ordered Cd0.75Zn0.25Se0.625Te0.375 (space group P3m1) ([0001]–[1-100] shear strain: +0.75%) was studied in hybrid DFT (HSE06), where its ⟨d_NN⟩ equals 2.632 Å, its shortest Se–neighbor distance in the first coordination shell equals 2.468 Å and its longest Se–X distance (X = first-shell neighbor) equals 2.673 Å.
barium calcium tin oxide (Ba3CaSn2O9) (space group P-3m1) (ε_biax = -3% in the (10-10) plane, all other strains zero) was studied in DFT (r2SCAN), where its D(E) averaged from about 0.4 eV below to about 0.4 eV above E_F equals 0.811 states/eV per atom, its E_strain equals 26.68 meV atom⁻¹ and its average in-plane stress (tensile positive) equals -9.562 GPa.
Within HISS, potassium neptunium telluride (KNp2Te6) (space group Immm) is found to have a largest on-site spin moment of 3.096 Bohr magnetons.
Sb7AlN4P4 (space group P3m1) was studied in DFT (r2SCAN), where its calculated density equals 4.391 g/cm3, its ⟨d_NN⟩ equals 2.316 Å, its lattice parameter a equals 3.775 Å, its c-axis lattice parameter equals 32.45 Å and its avg. 1NN shell distance (Sb site) equals 2.388 Å.